Compound, System, Functional, Elastic strain energy [meV/atom], ⟨σ_∥⟩ (tension positive) [GPa]
GaN (gallium nitride), -0.75% biaxial strain in the (0001) plane, Stillinger-Weber (force field), 1.657, -3.107